DFT results

[PBEsol] In2Ga3N4Sb [R3m]: density of states within about 0.2 eV of the Fermi level = 0.101 states/eV per atom
[SG4] Al2 Cu2 Ni1 Rh1 Zr2 [#115]: density of states within about 0.2 eV of the Fermi level = 0.620 states/eV per atom
[PBEsol] Ca1 Ge2 Si2 [#194] (remark: doubtful): density of states within about 0.2 eV of the Fermi level = 0.298 states/eV per atom
[PBEsol] Mg-Ag-Al compound MgAg2Al2 [#12], pressure: 4.5 GPa: density of states within about 0.2 eV of the Fermi level = 0.243 states/eV per atom
[PBEsol] Fe-Ni-Co compound Fe3NiCo2 [#65], cell parameters taken from Fe3PtCo2: density of states within about 0.2 eV of the Fermi level = 1.061 states/eV per atom, spin polarisation near the Fermi level = -67.30 %, largest spin moment on one atom = 2.683 μB
[BEEF-vdW] ordered NbS0.5Se1.5 [#156]: density of states within about 0.2 eV of the Fermi level = 0.969 states/eV per atom
[PBEsol] niobium oxide (NbO) [#221], +1% uniaxial deformation along [111]: density of states within about 0.2 eV of the Fermi level = 0.379 states/eV per atom, Drude plasma energy (mean over directions) = 5.531 eV, Drude plasma energy (in the basal plane) = 5.547 eV, Drude plasma energy (along c) = 5.497 eV, resistivity times mean free path, ρλ (mean over directions) = 10.20 10⁻¹⁶ Ω m², resistivity times mean free path, ρλ (in the basal plane) = 10.16 10⁻¹⁶ Ω m²
[HSE06] Cu2InGa [P4/mmm]: density of states within about 0.2 eV of the Fermi level = 0.270 states/eV per atom
[optB86b-vdW] Ta-Rh-Pt-Zn compound TaRhPtZn [#119]: density of states within about 0.2 eV of the Fermi level = 0.363 states/eV per atom, mean Fermi velocity = 3.086 10⁵ m/s
[r²SCAN] Sc2NiAs [Amm2]: density of states within about 0.2 eV of the Fermi level = 0.517 states/eV per atom, mean Fermi velocity = 3.081 10⁵ m/s
[AM05] Si2GeSn [P3m1], -3% biaxial strain in the (10-10) plane: density of states within about 0.2 eV of the Fermi level = 0.148 states/eV per atom, Drude plasma energy (mean over directions) = 1.817 eV, resistivity times mean free path, ρλ (mean over directions) = 67.60 10⁻¹⁶ Ω m²
[PBEsol] Pd-In compound Pd3In [#221], +2% uniaxial deformation along [001]: density of states within about 0.2 eV of the Fermi level = 0.824 states/eV per atom, mean Fermi velocity = 3.512 10⁵ m/s, energy relative to the unstrained cell = 1.140 meV/atom, uniaxial stress, positive in tension = 1.337 GPa
[LDA (VWN)] palladium tin selenide (Pd5SnSe2) [#139], +3% isotropic strain within the (001) plane: density of states within about 0.2 eV of the Fermi level = 0.524 states/eV per atom
[OFR2] strontium aluminum germanide (Sr2Al3Ge) [#166], cell parameters taken from Sr2Al3Sn: density of states within about 0.2 eV of the Fermi level = 0.446 states/eV per atom
[SOGGA] titanium vanadium carbide (TiVC) [#129], cell parameters taken from TiVN: density of states within about 0.2 eV of the Fermi level = 0.736 states/eV per atom
[optPBE-vdW] CoCu2In2 [P3m1]: density of states within about 0.2 eV of the Fermi level = 0.780 states/eV per atom, spin polarisation near the Fermi level = -36.29 %, largest spin moment on one atom = 0.733 μB
[LDA] Al1 C2 Hf4 Te1 [#187]: density of states within about 0.2 eV of the Fermi level = 0.205 states/eV per atom
[LDA] Ga1 S1 Sb3 Te5 [#160], pressure: 2 GPa: density of states within about 0.2 eV of the Fermi level = 0.160 states/eV per atom
[LDA] tungsten molybdenum vanadium carbide (WMoVC3) [#174]: density of states within about 0.2 eV of the Fermi level = 0.488 states/eV per atom
[rSCAN] C1 N1 Nb1 Ta1 [#164]: density of states within about 0.2 eV of the Fermi level = 0.489 states/eV per atom
[r²SCAN] TaWAu8 [Cmmm]: density of states within about 0.2 eV of the Fermi level = 0.405 states/eV per atom
[WC] Rh-Pd-Cu-Al compound RhPdCuAl [#216], pressure: 12 GPa: density of states within about 0.2 eV of the Fermi level = 0.265 states/eV per atom, mean Fermi velocity = 6.471 10⁵ m/s
[r²SCAN+D3(BJ)] calcium copper antimonide (CaCuSb) [#194]: density of states within about 0.2 eV of the Fermi level = 0.117 states/eV per atom
[BEEF-vdW] Mg-Zr-Ir compound Mg3ZrIr4 [#123], cell parameters taken from Mg3TaIr4: density of states within about 0.2 eV of the Fermi level = 0.350 states/eV per atom
[r²SCAN] rubidium rhenium chloride (RbReCl6) [#148]: density of states within about 0.2 eV of the Fermi level = 0.529 states/eV per atom, spin polarisation near the Fermi level = 100 %, largest spin moment on one atom = 1.414 μB
[HSE06] NiAs-type TiAs: density of states within about 0.2 eV of the Fermi level = 0.576 states/eV per atom, mean Fermi velocity = 3.075 10⁵ m/s
[LDA] VPdNi2Ge2 [P4mm], at 5 GPa: density of states within about 0.2 eV of the Fermi level = 0.894 states/eV per atom
[WC] V-W-Sn compound V6WSn [#200]: density of states within about 0.2 eV of the Fermi level = 0.843 states/eV per atom
[rVV10+SOC] VHf2S3Se3 [P3m1]: density of states within about 0.2 eV of the Fermi level = 0.244 states/eV per atom, largest spin moment on one atom = 1.233 μB, largest orbital moment on one atom, in size = 0.017 μB
[r²SCAN+SOC] Pd-Cu compound Pd3Cu [#47]: density of states within about 0.2 eV of the Fermi level = 1.403 states/eV per atom, mean Fermi velocity = 2.327 10⁵ m/s
[optB88-vdW] Mg-Rh-Cu-Ga compound MgRhCuGa [#216], cell parameters taken from MgRhPdGa: density of states within about 0.2 eV of the Fermi level = 0.461 states/eV per atom, mean Fermi velocity = 7.141 10⁵ m/s
[HSE06] La-Pd-Ir-In compound La2PdIrIn4 [#38]: density of states within about 0.2 eV of the Fermi level = 0.493 states/eV per atom